compound & symmetry & functional & remark & result \\
\hline
Nb3O & R-3c & r2SCAN+rVV10 & - & Wulff shape elongation 1.05; flatness of the equilibrium crystal shape 1; surface energy weighted by Wulff facet area fractions 2.152 J m-2; formation energy ΔE$_{f}$ for a 5 nm crystallite -0.749 eV/atom; Wadell sphericity of the Wulff polyhedron 0.95 \\
La4GeTe3 & Cmmm & r2SCAN+rVV10 & - & Wulff shape elongation 1.01; flatness of the equilibrium crystal shape 1.011; relative area of the most exposed facet family in the Wulff construction 66 %; surface energy weighted by Wulff facet area fractions 0.66 J m-2; formation energy ΔE$_{f}$ for a 5 nm crystallite -1.504 eV/atom; Wadell sphericity of the Wulff polyhedron 0.81 \\
CrWO$_{4}$ & #65 & DFT (r2SCAN) & - & Wulff shape elongation 1.3; flatness of the equilibrium crystal shape 1.08; relative area of the most exposed facet family in the Wulff construction 42 %; surface energy weighted by Wulff facet area fractions 1.152 J m-2; formation energy ΔE$_{f}$ for a 5 nm crystallite -2.207 eV/atom; Wadell sphericity of the Wulff polyhedron 0.91 \\
Sr$_{2}$LaGaO$_{5}$ & #69 & DFT (r2SCAN) & - & Wulff shape elongation 1.2; flatness of the equilibrium crystal shape 1.034; relative area of the most exposed facet family in the Wulff construction 40 %; surface energy weighted by Wulff facet area fractions 1.02 J m-2; formation energy ΔE$_{f}$ for a 5 nm crystallite -2.865 eV/atom; Wadell sphericity of the Wulff polyhedron 0.94 \\
LiMn$_{2}$Al$_{8}$ & #8 & DFT (r2SCAN) & - & Wulff shape elongation 1.02; flatness of the equilibrium crystal shape 1.1; relative area of the most exposed facet family in the Wulff construction 21 %; surface energy weighted by Wulff facet area fractions 1.17 J m-2; formation energy ΔE$_{f}$ for a 5 nm crystallite -0.027 eV/atom; Wadell sphericity of the Wulff polyhedron 0.94 \\
Y$_{3}$Sb$_{2}$Se & #71 & r2SCAN+rVV10 & - & Wulff shape elongation 1.02; flatness of the equilibrium crystal shape 1; relative area of the most exposed facet family in the Wulff construction 67 %; surface energy weighted by Wulff facet area fractions 0.72 J m-2; formation energy ΔE$_{f}$ for a 5 nm crystallite -1.450 eV/atom; Wadell sphericity of the Wulff polyhedron 0.81 \\
CaS$_{3}$O$_{10}$ & #14 & DFT (r2SCAN) & - & Wulff shape elongation 1.06; flatness of the equilibrium crystal shape 1.51; relative area of the most exposed facet family in the Wulff construction 37 %; surface energy weighted by Wulff facet area fractions 0.22 J m-2; formation energy ΔE$_{f}$ for a 5 nm crystallite -1.682 eV/atom; Wadell sphericity of the Wulff polyhedron 0.822 \\
Nb$_{2}$BN & #63 & DFT (r2SCAN) & - & Wulff shape elongation 1.01; flatness of the equilibrium crystal shape 1.32; relative area of the most exposed facet family in the Wulff construction 52 %; surface energy weighted by Wulff facet area fractions 2.12 J m-2; formation energy ΔE$_{f}$ for a 5 nm crystallite -0.856 eV/atom \\
Ca$_{8}$Bi$_{5}$As & #82 & r2SCAN+rVV10 & with most of the surface rearranged & Wulff shape elongation 1; flatness of the equilibrium crystal shape 1; relative area of the most exposed facet family in the Wulff construction 21 %; surface energy weighted by Wulff facet area fractions 0.70 J m-2; formation energy ΔE$_{f}$ for a 5 nm crystallite -0.911 eV/atom; Wadell sphericity of the Wulff polyhedron 0.97 \\
CdZr$_{6}$N$_{4}$ & #63 & r2SCAN+rVV10 & - & Wulff shape elongation 1.02; flatness of the equilibrium crystal shape 1.037; relative area of the most exposed facet family in the Wulff construction 38 %; surface energy weighted by Wulff facet area fractions 1.95 J m-2; formation energy ΔE$_{f}$ for a 5 nm crystallite -1.250 eV/atom; Wadell sphericity of the Wulff polyhedron 0.91 \\
Cu$_{2}$MgSiSe$_{3}$S & #8 & r2SCAN+rVV10 & - & Wulff shape elongation 1; relative area of the most exposed facet family in the Wulff construction 22 % \\
orthorhombic dicalcium silicide & - & r2SCAN+rVV10 & - & Wulff shape elongation 1.02; flatness of the equilibrium crystal shape 1.02; relative area of the most exposed facet family in the Wulff construction 15 %; surface energy weighted by Wulff facet area fractions 0.921 J m-2; formation energy ΔE$_{f}$ for a 5 nm crystallite -0.361 eV/atom; Wadell sphericity of the Wulff polyhedron 0.96 \\